Computed values

## BeCd2ZnS4 (space group R3m), (11-20) surface, 7.7 Å film
vdW-DF2 results
remark: doubtful: it includes the strain energy of another functional's geometry
surface energy γ: 0.2 J m-2

## AlGa3As3Sb (space group R3m, No. 160), (11-20) facet, 10.2 Å film
SevenNet-0 (machine-learned potential) results
surface energy γ: 0.5 J m-2

## Sc-Pt-Cu-Zn compound Sc4Pt2CuZn (space group R-3m, No. 166), (11-20) facet, 4.6 Å film
DFT (r2SCAN) results
surface energy γ: 1.3 J m-2

## Fe-Co-Pd compound Fe2CoPd3 (space group P4/mmm, No. 123), (110) facet, 3.7 Å film
DFT-PBEsol results
surface energy γ: 2.1 J m-2

## Y-Sc-Au-Ag compound YScAuAg (space group P4mm, No. 99), (110) facet, 7.3 Å film
TM results
remark: doubtful: it includes the strain energy of another functional's geometry
surface energy γ: 1.3 J m-2

## Mo-Ag compound Mo3Ag (space group Cmmm, No. 65), (010) facet, 4.3 Å film
PET-OMat-S (machine-learned potential) results
surface energy γ: 1.9 J m-2

## CsBiSTe (space group R3m), (11-20) surface, 6.5 Å film
PET-OMat-S (machine-learned potential) results
surface energy γ: 0.2 J m-2

## Li-Sc-Pd-Sn compound LiScPdSn (space group F-43m, No. 216), (110) facet, 6.8 Å film
PET-OMAD-S (machine-learned potential) results
surface energy γ: 1.2 J m-2